Calculations on Na5Sr6Mg7 (space group P-3m1) with r2SCAN yield a shear modulus of elasticity of 9 GPa and a tensile modulus of 23 GPa.
Calculations on La4Ir6O19 (space group I23) (no spin) with r2SCAN yield a cell volume per atom of 12.9 A^3/atom.
With PBEsol, we obtain for LuZrCo4 (space group F-43m) a bulk elastic modulus of 187 GPa.
Calculations on KSbS2 (space group C2/c) (wavelength: 355, thickness: 2000, diameter: 80, bias: 5, gap: HSE06, bands: semilocal) with HSE06, with r²SCAN's spin-orbit correction yield a theoretical absorber energy bandgap (Eg) in the photodiode of 2.12 eV.
With r²SCAN+U, we obtain for Ca4CrRhV2O12 (space group P-1) a theoretical VBM–CBM gap of 0.68 eV.
With G0W0 from r²SCAN (with r²SCAN's spin-orbit coupling added), we obtain for BaRe2O8 (space group P31m) a theoretical direct QP gap (G₀W₀+SOC) of 7.01 eV and a theoretical direct QP gap minus fundamental QP gap (G_0W_0, SOC included) of 0.00 eV.
With r2SCAN, we obtain for MgHgZnP2 (space group I41/acd) a bulk elastic modulus of 57 GPa.
Calculations on CoNi4Zn2Si8 (space group I-4m2) with r2SCAN yield a shear modulus of elasticity of 60 GPa and a tensile modulus of 162 GPa.
With r2SCAN, we obtain for Ba2WO4 (space group I4/mmm) a median-to-maximum ratio of the plasma frequencies along the three principal axes of 0.24, a solar absorption efficiency of a flat surface of 67 %, a light transmittance τv of a layer of thickness 10 nm under daylight illumination of 87 %, a localized surface plasmon resonance quality factor −ε1/ε2 at 633 nm of 0.00, a reflectance at 633 nm of 30 % and an average interband ε2 from 800 to 2500 nm of 4.6.
With r2SCAN, we obtain for V11ReSi4 (space group I-42m) a crystallographic density Dx of 6.95 g/cm³, an E_coh of 5.40 eV per atom and a N(EF) of 1.174 per eV per atom.
Calculations on RaTcO3 (space group P63/mmc) with r2SCAN yield a bulk elastic modulus of 113 GPa.
With perturbation theory (r²SCAN), we obtain for ZrI2 (space group Pmn21) (temperature: 900, bands: hse06, carriers: holes, doping: 19) an ε_inf specified in the AMSET settings of 12.5.
With r2SCAN, we obtain for Hf3Rh2Pd5Ag10 (space group P4/mmm) a room-temperature resistivity of 21.1 uOhm cm.
Calculations on Be2PN3 (space group Cmc21) with HSE06 yield a formation energy per atom of -1.10 eV per atom.
With r²SCAN+rVV10, we obtain for NaZnAsS4 (space group I-4) a magnetic moment per atom of 0.00 μB per atom.
With r2SCAN, we obtain for Lu3InO6 (space group Ia-3) a crystallographic density Dx of 8.90 g/cm³, a formation energy with respect to competing phases of 19 meV/atom and an E_coh of 6.58 eV per atom.